Calculated properties

Q: What does GGA-PBEsol give for the band of the Si-Cl stretch of Cl bonded to Si (one mode per cell) at the reacting site after the step BCl3(g) → BCl2* + Cl* (at the two atoms of one dimer (bare Si and bare Si)) on otherwise H-terminated Si(001)-2×1 (cell covering 2.4 square nanometres) (remark: the product may have lower forms)?
A: The mean bond distance of the stretching bonds is 2.087 angstrom.

Q: What does GGA-PBEsol give for the band of the O-H stretch of OH bonded to Sn (one mode per cell) at the reacting site after the step Sn-O-H* + HfCl4 → Sn-O-HfCl3* + HCl (earlier: SnCl4 binds at O-H and loses Cl as HCl, then H2O replaces the grafted group's Cl with OH, releasing HCl (three times)) on α-cristobalite SiO2(101) with 4.9 single silanols per nm² (1.6 nm² cell) (remark: the product may have lower forms)?
A: The mean bond distance of the stretching bonds is 0.974 angstrom.

Q: What does r2SCAN+rVV10 give for the band of the antisymmetric W-F stretch of F bonded to W (mixed with the Ga-O stretch of OH bonded to Ga and In; 2 modes per cell) at the reacting site after the step O-H* + O-WF5* → (O)2WF4* + HF (earlier: WF6 binds at O-H and loses F as HF) on amorphous InGaZnO4 with a surface OH density of 6.9 nm⁻² (cell covering 1.2 square nanometres) (remark: one small patch, and a learned potential made the glass; the product may have lower forms)?
A: The mean bond distance of the stretching bonds is 1.919 angstrom, the axial component of the bond's Cartesian interatomic force constant is 16.2 eV/Å² and the proportion of the band due to the named motion is 74 %.